First-principles data

DFT (LDA) gives tetragonal Al2 Re8 Ru1 Si3 (P4/mmm, tetragonal) a TDDFT reflectance at 58.4 nm of 39.2 %, a TDDFT reflectance at 30.4 nm of 0.22 %, an inverse absorption coefficient α⁻¹ at 58.4 nm from time-dependent density functional theory of 5.9 nm and an inverse absorption coefficient α⁻¹ at 30.4 nm from time-dependent density functional theory of 51.1 nm.